{"compound": "alpha-BaCaAlF7", "method": "r²SCAN+rVV10", "elongation of the equilibrium crystal shape": 1, "flatness of the equilibrium crystal shape": 1.29, "Wulff area fraction of the main facet family [%]": 36, "area-weighted mean surface energy from the Wulff construction [J/m^2]": 0.60, "formation energy of a 5-nanometer particle [eV/atom]": -4.105, "Wulff shape sphericity Ψ": 0.889}
{"compound": "La10Sn3Bi3", "space_group": "No. 189", "method": "r²SCAN+rVV10", "elongation of the equilibrium crystal shape": 1, "flatness of the equilibrium crystal shape": 1.135, "Wulff area fraction of the main facet family [%]": 36, "area-weighted mean surface energy from the Wulff construction [J/m^2]": 0.94, "formation energy of a 5-nanometer particle [eV/atom]": -0.677, "Wulff shape sphericity Ψ": 0.95}
{"compound": "YTaB4", "space_group": "No. 191", "method": "DFT (r2SCAN)", "elongation of the equilibrium crystal shape": 1, "flatness of the equilibrium crystal shape": 1.03, "Wulff area fraction of the main facet family [%]": 47, "area-weighted mean surface energy from the Wulff construction [J/m^2]": 2.595, "formation energy of a 5-nanometer particle [eV/atom]": -0.580, "Wulff shape sphericity Ψ": 0.96}
{"compound": "chalcopyrite CuGaS2", "method": "r²SCAN+rVV10", "elongation of the equilibrium crystal shape": 1.18, "flatness of the equilibrium crystal shape": 1, "Wulff area fraction of the main facet family [%]": 42, "area-weighted mean surface energy from the Wulff construction [J/m^2]": 0.74, "formation energy of a 5-nanometer particle [eV/atom]": -0.602, "Wulff shape sphericity Ψ": 0.93}
{"compound": "ScCrC2", "space_group": "No. 194", "method": "DFT (r2SCAN)", "elongation of the equilibrium crystal shape": 1.19, "flatness of the equilibrium crystal shape": 1, "Wulff area fraction of the main facet family [%]": 40, "area-weighted mean surface energy from the Wulff construction [J/m^2]": 2.07, "formation energy of a 5-nanometer particle [eV/atom]": -0.216, "Wulff shape sphericity Ψ": 0.95}
{"compound": "MgZnSnO4", "space_group": "Imma", "method": "DFT (r2SCAN)", "elongation of the equilibrium crystal shape": 1.03, "flatness of the equilibrium crystal shape": 1.241, "Wulff area fraction of the main facet family [%]": 32, "area-weighted mean surface energy from the Wulff construction [J/m^2]": 1.43, "formation energy of a 5-nanometer particle [eV/atom]": -1.998, "Wulff shape sphericity Ψ": 0.92}
{"compound": "Sr3Hf2O7", "space_group": "No. 68", "method": "r²SCAN+rVV10", "elongation of the equilibrium crystal shape": 1, "flatness of the equilibrium crystal shape": 1.268, "Wulff area fraction of the main facet family [%]": 39, "area-weighted mean surface energy from the Wulff construction [J/m^2]": 1.19, "formation energy of a 5-nanometer particle [eV/atom]": -3.441, "Wulff shape sphericity Ψ": 0.87}
{"compound": "RbInSb", "space_group": "No. 12", "method": "r²SCAN+rVV10", "elongation of the equilibrium crystal shape": 1.1, "flatness of the equilibrium crystal shape": 1.64, "Wulff area fraction of the main facet family [%]": 36, "area-weighted mean surface energy from the Wulff construction [J/m^2]": 0.37, "formation energy of a 5-nanometer particle [eV/atom]": -0.398, "Wulff shape sphericity Ψ": 0.88}
{"compound": "Hf2Se3", "space_group": "No. 9", "method": "r²SCAN+rVV10", "elongation of the equilibrium crystal shape": 1.1, "flatness of the equilibrium crystal shape": 1.03, "Wulff area fraction of the main facet family [%]": 20, "area-weighted mean surface energy from the Wulff construction [J/m^2]": 0.915, "formation energy of a 5-nanometer particle [eV/atom]": -1.300, "Wulff shape sphericity Ψ": 0.94}
{"compound": "Sc4Zn3Al", "space_group": "No. 166", "method": "DFT (r2SCAN)", "elongation of the equilibrium crystal shape": 1.01, "flatness of the equilibrium crystal shape": 1, "area-weighted mean surface energy from the Wulff construction [J/m^2]": 1.513, "formation energy of a 5-nanometer particle [eV/atom]": -0.208, "Wulff shape sphericity Ψ": 0.96}
{"compound": "stannite Cu2HgSiTe4", "space_group": "I-42m", "method": "DFT (r2SCAN)", "elongation of the equilibrium crystal shape": 1, "flatness of the equilibrium crystal shape": 1.22, "Wulff area fraction of the main facet family [%]": 40, "area-weighted mean surface energy from the Wulff construction [J/m^2]": 0.36, "formation energy of a 5-nanometer particle [eV/atom]": -0.070, "Wulff shape sphericity Ψ": 0.93}
{"compound": "Zr8N7", "space_group": "C2/m", "method": "DFT (r2SCAN)", "elongation of the equilibrium crystal shape": 1, "flatness of the equilibrium crystal shape": 1.01, "Wulff area fraction of the main facet family [%]": 63, "area-weighted mean surface energy from the Wulff construction [J/m^2]": 1.648, "formation energy of a 5-nanometer particle [eV/atom]": -1.643, "Wulff shape sphericity Ψ": 0.82}
{"compound": "La4Mg3Ni2", "space_group": "No. 10", "method": "r²SCAN+rVV10", "elongation of the equilibrium crystal shape": 1.09, "flatness of the equilibrium crystal shape": 1.083, "Wulff area fraction of the main facet family [%]": 22, "area-weighted mean surface energy from the Wulff construction [J/m^2]": 0.92, "formation energy of a 5-nanometer particle [eV/atom]": 0.010, "Wulff shape sphericity Ψ": 0.94}
{"compound": "PdO2", "space_group": "No. 58", "method": "DFT (r2SCAN)", "elongation of the equilibrium crystal shape": 1.4, "flatness of the equilibrium crystal shape": 1.03, "Wulff area fraction of the main facet family [%]": 50, "area-weighted mean surface energy from the Wulff construction [J/m^2]": 1.476, "formation energy of a 5-nanometer particle [eV/atom]": -0.320, "Wulff shape sphericity Ψ": 0.90}
{"compound": "cubic BaMoO3", "method": "DFT (r2SCAN)", "elongation of the equilibrium crystal shape": 1, "flatness of the equilibrium crystal shape": 1, "area-weighted mean surface energy from the Wulff construction [J/m^2]": 1.351, "formation energy of a 5-nanometer particle [eV/atom]": -2.503, "Wulff shape sphericity Ψ": 0.97}
{"compound": "LiBeN", "space_group": "No. 14", "method": "r²SCAN+rVV10", "elongation of the equilibrium crystal shape": 1.22, "flatness of the equilibrium crystal shape": 1.748, "Wulff area fraction of the main facet family [%]": 36, "area-weighted mean surface energy from the Wulff construction [J/m^2]": 1.25, "formation energy of a 5-nanometer particle [eV/atom]": -0.932, "Wulff shape sphericity Ψ": 0.86}
{"compound": "ThSc2", "space_group": "No. 166", "method": "DFT (r2SCAN)", "elongation of the equilibrium crystal shape": 1.05, "flatness of the equilibrium crystal shape": 1, "Wulff area fraction of the main facet family [%]": 27, "area-weighted mean surface energy from the Wulff construction [J/m^2]": 1.19, "formation energy of a 5-nanometer particle [eV/atom]": 0.285, "Wulff shape sphericity Ψ": 0.95}
{"compound": "α-MnMoO4-type CrVO4", "space_group": "No. 12", "method": "r²SCAN+U+rVV10", "elongation of the equilibrium crystal shape": 1.42, "flatness of the equilibrium crystal shape": 1, "Wulff area fraction of the main facet family [%]": 69, "area-weighted mean surface energy from the Wulff construction [J/m^2]": 0.92, "formation energy of a 5-nanometer particle [eV/atom]": -2.239, "Wulff shape sphericity Ψ": 0.81}
{"compound": "W2As3", "space_group": "No. 12", "method": "DFT (r2SCAN)", "elongation of the equilibrium crystal shape": 1.06, "flatness of the equilibrium crystal shape": 1.553, "Wulff area fraction of the main facet family [%]": 41, "area-weighted mean surface energy from the Wulff construction [J/m^2]": 0.99, "formation energy of a 5-nanometer particle [eV/atom]": 0.055, "Wulff shape sphericity Ψ": 0.84}
{"compound": "Co4Ir", "space_group": "No. 87", "method": "DFT (r2SCAN)", "elongation of the equilibrium crystal shape": 1, "flatness of the equilibrium crystal shape": 1, "area-weighted mean surface energy from the Wulff construction [J/m^2]": 2.345, "formation energy of a 5-nanometer particle [eV/atom]": 0.242, "Wulff shape sphericity Ψ": 0.95}
{"compound": "Nb3GaC2", "space_group": "No. 194", "method": "DFT (r2SCAN)", "elongation of the equilibrium crystal shape": 1.25, "flatness of the equilibrium crystal shape": 1, "Wulff area fraction of the main facet family [%]": 44, "area-weighted mean surface energy from the Wulff construction [J/m^2]": 2.22, "formation energy of a 5-nanometer particle [eV/atom]": -0.401, "Wulff shape sphericity Ψ": 0.92}
{"compound": "La2NiO4", "space_group": "No. 64", "method": "DFT (r2SCAN)", "elongation of the equilibrium crystal shape": 1.09, "flatness of the equilibrium crystal shape": 1.011, "Wulff area fraction of the main facet family [%]": 29, "area-weighted mean surface energy from the Wulff construction [J/m^2]": 1.09, "formation energy of a 5-nanometer particle [eV/atom]": -2.853, "Wulff shape sphericity Ψ": 0.95}
{"compound": "IrTe2", "space_group": "No. 164", "method": "r²SCAN+D4", "elongation of the equilibrium crystal shape": 1, "flatness of the equilibrium crystal shape": 2.15, "Wulff area fraction of the main facet family [%]": 39, "area-weighted mean surface energy from the Wulff construction [J/m^2]": 0.64, "formation energy of a 5-nanometer particle [eV/atom]": -0.171, "Wulff shape sphericity Ψ": 0.84}
{"compound": "La2Ni2Rh", "space_group": "Immm", "method": "DFT (r2SCAN)", "elongation of the equilibrium crystal shape": 1.01, "flatness of the equilibrium crystal shape": 1.116, "Wulff area fraction of the main facet family [%]": 36, "area-weighted mean surface energy from the Wulff construction [J/m^2]": 1.08, "formation energy of a 5-nanometer particle [eV/atom]": -0.276, "Wulff shape sphericity Ψ": 0.96}